the reaction (CH3)2NNH2* → N(CH3)2* + NH2* on Ru(0001) precovered with 5.9 Cl per nm², 1.02 nm² cell by rev-vdW-DF2 (remark: this method missed its lab check on clean surfaces' barriers; any barrier to entering the layer is left out) => transition-state energy referenced to the vapor-phase reactant -0.82 eV
reaction Mo(PhEt)2* → Mo(PhEt)* + PhEt* on Mo(110) precovered with 9.1 CO per nm², 1.75 nm² cell, PhEt: ethylbenzene by optB88-vdW//rev-vdW-DF2 (remark: the same calculation in rev-vdW-DF2 missed its lab check on clean surfaces' barriers; the path may rise further; any barrier to entering the layer is left out; only an estimate, as no saddle converged) => transition-state energy referenced to the vapor-phase reactant -1.00 eV